Calculated properties

- Ca$_{2}$ScMoO$_{6}$ (C2/m, monoclinic): DFT-r2SCAN (remark: doubtful: it includes the strain energy of another functional's geometry) E$_{f}$ -3.11 eV per atom
- Ta$_{4}$Pt$_{5}$Pd (P4/mmm, tetragonal): optB88-vdW (remark: doubtful: it includes the strain energy of another functional's geometry) E$_{f}$ -0.56 eV per atom